Calculated properties

DFT-PBEsol predicts that Ti2MnFePt4 [Cmmm] has a bulk modulus B of 222 GPa.
DFT-HSE06 predicts that Sr2Ca4P3At3 [C2/m] (remark: doubtful: it includes the strain energy of another functional's geometry) has an energy relative to the composition-weighted average of Sr2PAt and Ca2PAt in their R-3m forms of 5.750 meV atom⁻¹.
DFT-PBEsol predicts that In2S3 [Imm2] ([100] axis strained by +2%, remaining dimensions unchanged) has an energy difference ΔE with respect to the unstrained lattice of 1.998 meV atom⁻¹ and a σ (uniaxial, tension positive) of 1.361 GPa.
rVV10 gives ZrHfSe4 [C2/m] a lowest ω_opt(Γ) (< 0 if imaginary) of 53.80 cm-1.